Calculated properties

elementary step CCHCH2CCCHCHC* + * → CCH2CHC* + CCHCHC* on Ru(0001) by harmonic transition-state theory on optB88-vdW//rev-vdW-DF2 (remark: the same calculation in rev-vdW-DF2 missed its lab check on barriers; close to its periodic image, so may depend on the cell's size) -> log10(kf/s⁻¹) at 200 °C 4.1, log10(kf/s⁻¹) at 300 °C 5.7, log10(kf/s⁻¹) at 400 °C 6.8, log10 of the reverse rate constant in s⁻¹ at 300 °C, per site at unit coverages 1.2
Ge, substitutional Se atom, q = +1, 1 unpaired spin, defect density 1e20 cm⁻³, without phonon-carrier scattering by HSE06 (partly with r²SCAN force constants) + T-matrix and Boltzmann transport (remark: the same calculation in r2SCAN missed its lab check on dopants that give free carriers; leaves out scattering by the defect's spin or reorientation; from a small supercell, whose images affect the defect strongly) -> average phonon-defect scattering rate at 0.5 THz 0.097 ns⁻¹, average phonon-defect scattering rate at 1 THz 1.9 ns⁻¹, average phonon-defect scattering rate at 1.5 THz 16 ns⁻¹, average phonon-defect scattering rate at 2 THz 69 ns⁻¹, average phonon-defect scattering rate at 3 THz 29 ns⁻¹, average phonon-defect scattering rate at 4 THz 28 ns⁻¹
second intermediate in the aqueous cleavage of the Si-N bond of Si(NH2)3-NHSi(OH)3 (a cluster model of silicon nitride) by F⁻, 3 further explicit waters, etchant at 1 mol/L, associative path; at this point: adduct by ωB97M-V/SMD//B3LYP-D4 -> Wiberg bond index of the Si–N bond to the leaving group 0.73, IAO atomic charge at the Si centre 1.76 e, intrinsic atomic orbital (IAO) charge of the departing nitrogen -1.22 e, Wiberg bond index of the newly formed Si–F bond 0.47
OH-terminated amorphous SiO2 (4.1 OH nm⁻²), reaction Ru(acac)2(CO)2 → Ru(acac)2(CO)* + CO (Ru(acac)2(CO)2 = bis(acetylacetonato)dicarbonylruthenium), 1.45 nm² slab cell, gas phase at 10 Pa by transition-state theory on rev-vdW-DF2//r²SCAN+rVV10 (remark: this method missed its lab check on sticking probabilities; one patch of a glass that a learned potential made; the slab has a lower form; with estimated vibrations) -> lg(r_net / s⁻¹) per site, competing pathways excluded, T = 150 °C -15.1, lg(r_net / s⁻¹) per site, competing pathways excluded, T = 250 °C -12.9, lg(r_net / s⁻¹) per site, competing pathways excluded, T = 350 °C -11.5, lg(r_net / s⁻¹) per site, competing pathways excluded, T = 450 °C -10.4
GaN, Ti-for-Ga substitution, charge 0, spin 1/2, about Cs symmetry, nucleus: Ti with 4 N at 1.99 to 2.04 Å, part of the defect and with the most spin by HSE06 (remark: transition-metal guests' couplings missed their lab check; much of the isotropic part may be the PAW potential's error; the orbital term is left out, and may be large) -> A_iso(⁴⁷Ti) 36.0 MHz
amorphous InGaZnO4 quenched at 3 K/ps, O atom (bonded to 1 In and 2 Ga; 2.65 Å from the defect) at an O vacancy (charge +2; the missing O was bonded to 2 In and 2 Ga; nearest metals Ga at 2.0 Å, Ga at 2.3 Å, In at 2.5 Å, In at 2.5 Å and Ga at 3.0 Å) by HSE06 on r²SCAN geometries (remark: such values missed their lab check; a learned potential made the glass) -> ¹⁷O quadrupolar coupling constant C_Q 6.30 MHz
asymmetric 48.2° grain boundary (5 -7 1)/(-1 -1 1) (Σ15) in L12 Ni3Si by r²SCAN -> excess volume per area, ΔV/A 0.19 Å, shortest silicon-silicon distance 2.47 Å, shortest Si-Ni contact 2.18 Å, shortest nickel-nickel distance 2.30 Å
the gas-phase reaction CH3C(O)OH + Si(O)(OSiH3)3 → CH2C(O)OH + Si(OH)(OSiH3)3, second reactant: a molecular model of a non-bridging oxygen, which is an Si-O radical; surface modeled: silica by ωB97M-V//ωB97X-D3(BJ) (remark: not checked against measurements) -> enthalpy change of the reaction at 298 K -96.0 kJ/mol, reaction free energy ΔG at 100 °C and 1 bar -91.8 kJ/mol, reaction free energy ΔG at 200 °C and 1 bar -91.6 kJ/mol, reaction free energy ΔG at 300 °C and 1 bar -91.8 kJ/mol, reaction free energy ΔG at 400 °C and 1 bar -92.3 kJ/mol
gaseous HfEt(NMe2), name: (dimethylamido)(ethyl)hafnium by ωB97X-D3(BJ) -> q_Hirshfeld(Hf) 0.34 e, total Hirshfeld charge of the C₂H₅ ligand -0.20 e, q_Hirshfeld(NMe2) -0.13 e
amorphous Al2O3 surface at a coverage of 7.2 F atoms per nm², surface O atom (bonded to Al, and to W of the adsorbate; level with the adsorbate-free surface's top heavy atom) beside intact adsorbed WF6, surface coverage 0.90 nm⁻² by r²SCAN on r²SCAN+rVV10 geometries (remark: one small patch, and a learned potential made the glass; the surface is metastable, as it has a lower form; a bond of the surface opens; less sure, as electrons probably drifted into a level that the hole pulls down) -> Bader charge on O in the core-hole state, including the charge of the hole -0.71 e
4H-SiC, Cl-for-C substitution neighboring interstitial H, 4H polytype, charge 0, on the C site with 4 Si at 1.88 to 1.90 Å, atom: Cl with 4 Si at 2.21 to 2.61 Å, part of the defect by r²SCAN -> Cl Bader charge q (ground state) -0.89 e
RhH(PF3)4 adsorbed on Si-terminated MnP-type RhSi(011) (axes b < a < c) precovered with 5.1 I per nm², slab area 1.58 × 10⁻¹⁴ cm² per cell by r²SCAN+rVV10//rev-vdW-DF2 (remark: the same calculation in rev-vdW-DF2 missed its lab check on clean surfaces; the search may have missed a lower arrangement of the layer) -> adsorption energy (negative values indicate binding) -0.53 eV, change in adsorption energy relative to the clean surface (positive = weaker binding) 0.26 eV
Pu2C3-type La2C3, r2SCAN-relaxed structure by HSE06 + Boltzmann transport with a constant mean free path (remark: the same calculation in r2SCAN missed its lab check) -> apparent carrier conc. n_Hall at 295 K (from magnitude of avg. RH) 1.75 ×10²² cm⁻³, Hall mobility μH at 295 K per nanometer of mean free path 0.584 cm²/Vs
polar dissociation of gaseous ZnCl(NiPr2) under electron impact (negative ion: ZnCl⁻, positive ion: rearranged NiPr2⁺) by B2GP-PLYP-D3(BJ)//ωB97X-D3(BJ) (remark: not checked against measurements) -> thermochemical reaction threshold ΔE(0 K) 6.02 eV
CoSi2(111) without adsorbates, its outer trilayer consisting of one Co plane between two Si planes, N atom (bonded to O and Co, and to Si and Co of the surface) of intact adsorbed Co(CO)3(NO), surface coverage 0.91 nm⁻² by r²SCAN ΔSCF on r²SCAN+rVV10 geometries (remark: its lab check passed, but had no case like this; at best metastable, as a reacted form is lower) -> N 1s BE (vs. EF, one-point calibration to experiment) 398.56 eV
wurtzite AlN alloyed with Ca and Si at 8.33% and 8.33% of the cation sites, respectively, (0001) film, εxx = εyy = +2%, single SQS cell (Al40Ca4Si4N48) by r²SCAN (remark: not checked against measurements) -> lattice constant a 3.208 Å, c lattice parameter 4.972 Å
Al3Ti (space group I4/mmm), (103) surface, outer planes as cut: Al/Ti/Al/Al at depths of 0.0/0.6/1.1/1.7 Å, axes: 3.8 × 3.8 × 8.6 Å by r²SCAN+rVV10//rev-vdW-DF2 (remark: not checked against measurements) -> work function φ 4.2 eV
Si, vacancy neighboring interstitial F, total spin moment of 0 μB in the +1 charge state and 1 μB in the 0 charge state by HSE06 -> ΔQ (+1/0) 4.79 amu^½ Å, largest atomic displacement between the +1 and 0 charge states 0.47 Å
aqueous conversion of [Fe(C5HF6O2)(H2O)4]²⁺ (octahedral, sextet, ligand bound by 2 carbonyl O) to [Fe(C5HF6O2)(H2O)5]²⁺ (octahedral, sextet, ligand bound by 1 carbonyl O), balanced by liquid water; ligand, in any protonation state: hexafluoroacetylacetonate by ωB97M-V/SMD//B3LYP-D4 with no outer waters (remark: not checked against measurements) -> standard-state Gibbs free energy change (25 °C) 26.9 kJ/mol
Ir(MeCp)(chd) adsorbed on Ir(111) precovered with 3.7 NH per nm², 1.61 nm² cell, chd: 1,3-cyclohexadiene by RPBE//rev-vdW-DF2 (remark: the same calculation in rev-vdW-DF2 missed its lab check on clean surfaces; the search may have missed a lower arrangement of the layer; it binds differently on the clean surface) -> change in adsorption energy relative to the clean surface (positive = weaker binding) -0.17 eV
OH-terminated amorphous HfO2 (6.7 OH nm⁻²), reaction [C4H10O3Si]H* + HfCp(NMe2)3 → [C4H10O3Si]Hf(C5H5)(NMe2)2* + HNMe2 (HfCp(NMe2)3 = (cyclopentadienyl)tris(dimethylamido)hafnium) at a full inhibitor layer of butyltrihydroxysilane (bound by Si(nBu)(OH)3 + OH* → SiC4H11O3* + H2O; 4.2 per nm²), less one molecule per cell,, 1.19 nm² of surface per supercell by optB88-vdW//r²SCAN+rVV10 (remark: not checked against measurements; one patch of a glass that a learned potential made; the reference layer relaxed to a lower form) -> E(adsorbed products) − E(separated reactants) -1.48 eV
gaseous MoO(NMe2)2⁺, doublet, cation of: bis(dimethylamido)oxomolybdenum by ωB97X-D3(BJ) -> zero-point vibrational energy 4.615 eV
CaTiO3 (perovskite, 8 f.u. cell, 3 La in place of Ca, 3 Al in place of Ti), one special quasirandom structure, stress-free, space group P1, pseudo-cubic axes ordered a ≤ b ≤ c by r²SCAN+rVV10 (remark: not checked against measurements; the perovskite cell's tilts and polarity may come from its cation order) -> mean interoctahedral B–X–B bond angle 160.6 °, largest cell-angle deviation Δθ_max from 90° 0.1 °
antipolar orthorhombic (Pbca) Hf0.5Zr0.5O2 with Ge on 25% of the cation sites, stress-free, one quasi-random Hf12Zr12Ge8O64 cell by GGA-PBEsol (remark: not checked against measurements; the monoclinic phase is strongly distorted) -> ΔE relative to the monoclinic phase 131.2 meV per formula unit
gas-phase reaction Pd(CO)4 → Pd(CO)3 + CO by a collision-limit estimate on r²SCAN-D4//PBE0-D3(BJ) (remark: not checked against measurements) -> upper bound on log10(k∞/s⁻¹) at 200 °C 11.3, upper bound on log10(k∞/s⁻¹) at 300 °C 12.4
OH-terminated amorphous TiO2 (4.1 OH nm⁻²), reaction O-H* + MoCl5 → O-MoCl4* + HCl at a full inhibitor layer of aniline (bound by aniline + OH* → C6H6N* + H2O; 2.7 per nm²), 1.46 nm² slab cell, gas phase at 10 Pa by transition-state theory on r²SCAN+rVV10 (remark: not checked against measurements; from a constrained structure, not a true saddle; its electronic state is in doubt; one patch of a glass that a learned potential made; the products lie above the transition state; with estimated vibrations) -> lg(A/s⁻¹) for the forward reaction of the adsorbed reactant, T = 400 °C 13.2, log10 of the forward rate constant from the adsorbed state (s⁻¹) at 400 °C 5.1
gas-phase reaction SnMe3(NHEt) → SnMe3 + NHEt by a collision-limit estimate on PBE0-D3(BJ) (remark: not checked against measurements) -> upper bound on log10(k∞/s⁻¹) at 200 °C -11.8, upper bound on log10(k∞/s⁻¹) at 300 °C -6.4, upper bound on log10(k∞/s⁻¹) at 400 °C -2.7
gas-phase dissociation Sn(OH)(dmamp)⁻ (rearranged) → Sn(dmamp) + OH⁻, dmamp: 1-dimethylamino-2-methyl-2-propoxo by ωB97M-V//ωB97X-D3(BJ) (remark: not checked against measurements) -> D(0 K) 2.51 eV
Sc(N(CH3)2)3 adsorbed on Al/Sc-terminated Al3Sc(111) by rev-vdW-DF2 -> ΔZPVE on adsorption 0.05 eV, Bader charge on the adsorbate (net) -0.49 e, adsorption-induced work function change at a coverage of one adsorbate per 2.03 nm² -0.62 eV, highest harmonic wavenumber of the adsorbate 3003 cm-1
sandwich of non-crystalline HfO2 between TiN(001) slabs (oxygen content raised by 5.2 atoms per nm²), Hf atom (bonded to 7 O at 2.07 to 2.38 Å and 1 F at 2.61 Å; bonded to the added F; 3.4 Å into the amorphous HfO2 from the electrode's outer plane) at F on O's site (1.9 Å into the amorphous HfO2 from the electrode's outer plane) in a stack by r²SCAN (remark: one small model of the interface; the stack has a lower, rebuilt form) -> ground-state QTAIM charge of Hf 2.76 e, electron accumulation on the atom upon its core ionization, counted over bands within approx. 1 eV of the Fermi level 0.36
wurtzite AlN (space group P63mc), Mo on Al's site, charge +3, atom: Al with 4 N at 1.86 to 2.02 Å, 3.2 Å from the defect by r²SCAN ΔSCF (remark: such values missed their lab check, which had only other elements) -> Al 2p XPS chemical shift relative to the defect-free host 1.66 eV, initial-state contribution to the Al 2p core-level shift relative to the perfect crystal 1.71 eV, final-state relaxation contribution to the Al 2p BE shift from the perfect-lattice value -0.05 eV
amorphous indium gallium oxide with an atomic In:Ga ratio of 1:2, Ga atom (bonded to 5 O; 2.84 Å from the defect) at interstitial H (charge -1; as H on metal; nearest metals In at 1.8 Å, In at 2.0 Å, Ga at 2.8 Å, In at 3.0 Å and In at 3.6 Å) by LAK on r²SCAN geometries (remark: such values missed their lab check; a learned potential made the glass; usually not the lowest form at this charge; includes a lasting rearrangement of the glass; the sign means little, as η is near 1) -> gallium-71 quadrupolar coupling C_Q 16.9 MHz